We ran DFT (LDA) on orthorhombic ZrNi3Be2 [Cmmm, no. 65] and found that its bulk modulus is 192 GPa. We ran r²SCAN+rVV10 with HSE06 band edges on the 2D heterostructure HfS2/MoxW1−xSe2 (x = 0.5) and found that its electron barrier from the lower sheet into the upper is -1.16 eV. When P-3m1 Sc2C(01-11) on I-42m Ag2ZnSnS4(103) is calculated with r²SCAN+rVV10, the shortest distance across is 2.24 Å and the interface dipole is -1.79 eV. We ran r²SCAN+rVV10 with HSE06 band edges on the CdTe (110)/RbSmS2 (10-14) interface (remark: 4f levels left out) and found that its valence offset (film less substrate) is 0.874 eV and its conduction offset (film less substrate) is -0.924 eV. When Co2FeAl (110)/MgAl2O4 (110) is calculated with r²SCAN+rVV10 with HSE06 band edges (remark: this method failed a lab check: a barrier's change between two metals on one substrate), the electron barrier is 3.34 eV and the hole barrier is 3.93 eV. When the NaBr (100)/Ca2AsI (10-14) interface is calculated with r²SCAN+rVV10 with HSE06 band edges, the valence offset (film less substrate) is -3.02 eV and the conduction offset (film less substrate) is 0.218 eV. When the BaZrO3 (110)/LaSb5O12 (10-14) interface is calculated with r²SCAN+rVV10 with HSE06 band edges, the valence offset (film less substrate) is 0.626 eV and the conduction offset (film less substrate) is 0.601 eV. We ran r²SCAN+rVV10 with HSE06 band edges on the WO3 (001)/monoclinic HfZrO4 (001) [ferroelectric hafnia (100)] interface and found that its valence offset (film less substrate) is -1.34 eV and its conduction offset (film less substrate) is -5.39 eV. We ran r²SCAN+rVV10 with HSE06 band edges on the ThO2 (111)/Ba3Nb2O8 (0001) interface and found that its valence offset (film less substrate) is 0.561 eV and its conduction offset (film less substrate) is 0.402 eV. When Fm-3m Cu(110) on Pm-3m SrMg(110) is calculated with r²SCAN+rVV10, the work of separation is 2.28 J/m², the shortest distance across is 2.60 Å and the contact potential is 1.55 eV. We ran r²SCAN+rVV10 with HSE06 band edges on the SrTiO3 (110)/AlAs (110) interface and found that its valence offset (film less substrate) is -3.18 eV and its conduction offset (film less substrate) is -1.83 eV. We ran r²SCAN+rVV10 on the TiSi (001)/MnPt (110) interface and found that its work of separation is 3.12 J/m², its shortest distance across is 2.31 Å and its contact potential is -0.560 eV. When the LiBr (100)/Bi2Te3 (0001) interface is calculated with r²SCAN+rVV10, the work of separation is 0.232 J/m², the shortest distance across is 3.40 Å and the interface dipole is 0.232 eV. We ran r²SCAN+rVV10 on the Au (111)/CaGa4O7 (110) interface and found that its shortest distance across is 2.21 Å and its interface dipole is -0.0219 eV. When the ε-GaSe (0001)/cubic ZrO2 (111) interface is calculated with r²SCAN+rVV10, the work of separation is 0.430 J/m², the shortest distance across is 3.34 Å and the interface dipole is -0.622 eV. When the Ta3Al2C (100)/AgYTe2 (001) interface is calculated with r²SCAN+rVV10, the shortest distance across is 2.40 Å and the interface dipole is -0.0531 eV.